palladium silicide (Pd2Si) (No. 189), Na diffusing by the vacancy mechanism, substituting for Pd, as a complex with a vacant Pd site by r²SCAN → Bader charge of Na (at the transition state) 0.78 e, magnetic moment of Na (at the transition state) 0 μB, relaxation volume (at the transition state) 6.5 Å³, shortest Na-Pd distance (at the transition state) 2.60 Å, shortest Na-Si distance (at the transition state) 2.75 Å
HI(a) → H(a) + I(a) on the Rh(111) surface predosed with chlorine to a coverage of 7.0 atoms/nm², slab cell with a surface area of 1.01 nm² by optB88-vdW//rev-vdW-DF2 (remark: the same calculation in rev-vdW-DF2 missed its lab check on clean surfaces' barriers; any barrier to entering the layer is left out) → energy of the transition state relative to the gas-phase reactant -0.20 eV
reaction CH3C(O)CHC(CH2)O* → CH3C(O)CHCCH2* + O* on Si-terminated IrSi(011) (axes b < a < c) precovered with 2.5 OH per nm², slab cell with a surface area of 1.57 nm² by r²SCAN+rVV10//rev-vdW-DF2 (remark: not checked against measurements) → reaction energy (each species adsorbed separately) 0.62 eV
protonolysis reaction Ta(OH)2I3(g) + H2O(g) → Ta(OH)3I2(g) + HI(g) by transition-state theory with Eckart tunneling on r²SCAN-D4//ωB97X-D3(BJ) (remark: the same calculation in ωB97M-V missed its lab check on rates; overstated, as the saddle lies below the reactants) → log10 of the rate constant in cm³ molecule⁻¹ s⁻¹ (100 °C, high-pressure limit) -12.4, log10 of the rate constant in cm³ molecule⁻¹ s⁻¹ (200 °C, high-pressure limit) -12.8, log10 of the rate constant in cm³ molecule⁻¹ s⁻¹ (300 °C, high-pressure limit) -13.0, log10 of the rate constant in cm³ molecule⁻¹ s⁻¹ (400 °C, high-pressure limit) -13.1
amorphous In-Ga-Zn oxide (In:Ga:Zn = 2:1:2), In atom (neighbours O at 2.16, 2.25, 2.31, 2.33 and 2.34 Å; H at 1.87 Å; nearest metal Zn at 2.88 Å; 1.87 Å from the defect) at an O vacancy holding one H (charge -1; as H on metal; the missing O was bonded to 1 In, 1 Ga and 1 Zn; nearest metals Ga at 1.8 Å, Zn at 1.9 Å, Zn at 2.5 Å, In at 2.7 Å and Ga at 3.6 Å) by r²SCAN (remark: not checked against measurements; a learned potential made the glass; it may ionize in a larger cell; metals trap two of the electrons, and in HSE06 such forms are almost never as stable as charge +1; without the cell's charged background, about 0.2 eV higher per unit of positive charge; with the core hole its sign may differ) → initial-state In 1s binding-energy shift (relative to its element's mean in the defect-free film) 0.20 eV, initial-state In 1s binding-energy shift (relative to the same atom without the defect) -0.26 eV
AlH2Cp(ads) → AlH2(ads) + C5H5(ads) on Al/Ru-terminated RuAl (110) by optB88-vdW//rev-vdW-DF2 (remark: this method puts whole depositions too far uphill; an adsorbate's ring lies on the surface, and has nearly left its metal) → reaction energy (each species adsorbed separately) 0.15 eV
otherwise clean Si(001)-2×1, reaction F* + H* → HF(g) (recombinative desorption) at facing atoms of two dimer rows (Si-F and Ge-H), 2.36 nm² cell by HSE06-D3(BJ)//r²SCAN+rVV10 (remark: not checked against measurements; a bare dimer is flat rather than buckled in some state; a state with two lone dangling bonds may have a lower, spin-polarized form) → reaction energy (to the separated products) 2.23 eV
EtSH adsorbed on zinc-blende ZnS(110), with one H2S for each top Zn, a third of them split into SH and H, coverage 0.82 per nm², reacted: its S on 1 Zn, H2S came loose from the slab, and in the surface 1 S-Zn bond opened by HSE06-D3//r²SCAN+rVV10 (remark: not checked against measurements; other products may be lower) → reactive adsorption energy from the gas (negative if exothermic) -0.58 eV
clean rutile TiO2(110) slab, ordered monolayer of the alcohol C4H10O (R-OH → RO* + H*, R = butyl, H* on a surface anion), Γ = 3.49 molecules nm⁻², 2/cell by rev-vdW-DF2 (remark: sensitive to the slab's thickness; protons moved, so the layer isn't quite the equation's product) → number of gauche bonds in the tails 0 per cell, mean number of bonds to the surface 1 per molecule, mean bond length from the molecule's O to the surface's Ti 2.07 Å
GaN(10-10) fully covered with Ga–NH2 and N–H groups (one adsorbate per top-layer Ga or N), band of the rock of CH3 bonded to Si (the highest in wavenumber of 3 such; 3 modes per cell) at the reacting site after the step N-H* + SiMe3(NMe2) → N-SiMe3* + HNMe2, 1.0 nm² per periodic cell by rev-vdW-DF2 (remark: the product may have lower forms) → harmonic wavenumber (intensity-weighted mean) 818 cm-1
AlN(10-10) (clean surface), surface N atom (bonded to 3 Al, and to N of the adsorbate; 0.1 Å below the adsorbate-free surface's top heavy atom) beside intact adsorbed N2O, surface coverage 1.08 nm⁻² by r²SCAN+rVV10 → shortest bond length N-Al 1.89 Å, longest bond length N-Al 1.90 Å, bond length N-N (to the adsorbate) 1.44 Å
reaction Zr(CH3)CpCl2* + H* → ZrCpCl2* + CH4* on Al-terminated D023-ZrAl3(110) by r²SCAN+rVV10//rev-vdW-DF2 (remark: this method puts whole depositions too far uphill) → reaction energy (each species adsorbed separately) -0.58 eV
N on O's site with added H near the interface of amorphous Al2O3 on amorphous InGaZnO4, 2.7 Å into the amorphous Al2O3 from interface 1 by HISS (remark: one site in one model; includes a wider rearrangement of the stack; an unsure charge correction; the passivant doesn't stay bonded at the defect; its depth differs with its charge; not checked against measurements) → binding energy (positive if bound) relative to a free H atom (charge +5 before and after) 4.06 eV, binding energy (positive if bound) relative to a free H atom (Fermi level at the VBM of amorphous InGaZnO4) 5.55 eV, binding energy (positive if bound) relative to a free H atom (Fermi level at mid-gap of amorphous InGaZnO4) 4.06 eV
reaction Ti(HN(CH3)2)(N(CH3)2)Cp(NH)* → Ti(N(CH3)2)Cp(NH)* + HN(CH3)2* on N/Ti-terminated TiN(100) by harmonic transition-state theory on rev-vdW-DF2 (remark: this method missed its lab check on barriers) → log10 of the forward rate constant in s⁻¹ (200 °C) 10.4, log10 of the forward rate constant in s⁻¹ (300 °C) 11.0, log10 of the forward rate constant in s⁻¹ (400 °C) 11.4, log10 of the backward rate constant in s⁻¹ (300 °C, per site at unit coverages) -0.9
pristine m-ZrO2(001), ordered monolayer of the alcohol C8H18O (R-OH → RO* + H*, R = octyl, H* on a surface anion) by BEEF-vdW on rev-vdW-DF2 geometries (remark: not checked against measurements; the surface may rebuild to a lower form; a small difference, which magnifies errors) → reaction energy per added molecule (on going from 2.48 to 3.73 per nm², negative if favourable) -1.6 eV
CH3CH2I* → CH3CHI* + H* on Mo(110) already carrying 10.7 × 10¹⁴ CO/cm², slab cell with a surface area of 1.12 nm² by rev-vdW-DF2 (remark: this method missed its lab check on clean surfaces' barriers; the clean surface's value is doubtful) → energy of the transition state less that on the clean surface, both relative to the gas 2.14 eV